{"formula": "glassy InGaZnO4", "case": "Ga atom (bonded to 5 O; 3.52 Å from the defect) at interstitial H (charge -1; as a hydroxyl; nearest metals Zn at 2.6 Å, Zn at 2.7 Å, In at 2.7 Å, In at 2.9 Å and Zn at 3.4 Å)", "xc": "HSE06 on r2SCAN geometries", "remark": "such values missed their lab check; a learned potential made the glass; it may ionize in a larger cell; metals trap two of the electrons, and in HSE06 such forms are almost never as stable as charge +1", "⁷¹Ga quadrupole coupling constant (C_Q) [MHz]": 17.2}